Calculated properties

Task: estimate the r²SCAN+rVV10 result for the reaction O-W(NtBu)2(NMe2)* + H2O + H2O → O-W(NtBu)2(OH)* + HNMe2 + H2O (co-reactant's ligand exchange; following O-H* + W(NtBu)2(NMe2)2 → O-W(NtBu)2(NMe2)* + HNMe2; the grafted W is bonded to one O of the surface) on α-cristobalite SiO2(101) with a single-silanol density of 4.9 nm⁻² (1.63 nm² surface cell).
Answer: lower bound on the transition state's imaginary frequency 258 cm-1

Task: estimate the r²SCAN+rVV10 result for the etch step *Al + *OH + HCl(g) → *Al-Cl + H2O(g) (HCl turning OH into H2O) on hydroxylated α-Al2O3(0001) slab with a terminal OH density of 5.1 nm⁻² and a bridging OH density of 5.1 nm⁻² (1.37 nm² supercell) (remark: the saddle covers only a later part of the step; so low a frequency is only rough).
Answer: lower bound on the transition state's imaginary frequency 86 cm-1